Computed values

Crystal  Symmetry  Functional  Remark  Total (electronic + ionic) dielectric constant
SrPbF6  R-3  r2SCAN  doubtful: two programs disagree under PBEsol  13